Computed values

Formula & Space group & Theory & Result \\
\hline
barium silver selenide (BaAgSe$_{2}$) & P4/nmm, tetragonal & r2SCAN+rVV10 & imaginary part of the interband dielectric function at 0.5 eV 0.16; imaginary part of the interband dielectric function at 0.75 eV 0.10; imaginary part of the interband dielectric function at 1 eV 0.22; imaginary part of the interband dielectric function at 1.25 eV 0.33; imaginary part of the interband dielectric function at 1.5 eV 0.39; imaginary part of the interband dielectric function at 2 eV 0.98 \\
La$_{4}$PdZn$_{3}$ intermetallic & P4/mmm, tetragonal & r2SCAN & imaginary part of the interband dielectric function at 0.5 eV 62; imaginary part of the interband dielectric function at 0.75 eV 53; imaginary part of the interband dielectric function at 1 eV 36; imaginary part of the interband dielectric function at 1.25 eV 25; imaginary part of the interband dielectric function at 1.5 eV 23; imaginary part of the interband dielectric function at 2 eV 18 \\
Y$_{3}$Pd$_{2}$Sn$_{4}$ intermetallic & C2/m, monoclinic & r2SCAN & imaginary part of the interband dielectric function at 3 eV 14; imaginary part of the interband dielectric function at 5 eV 8.7 \\
LaPdZn$_{2}$Al intermetallic & Imm2, orthorhombic & r2SCAN & imaginary part of the interband dielectric function at 3 eV 6.8; imaginary part of the interband dielectric function at 5 eV 6.2 \\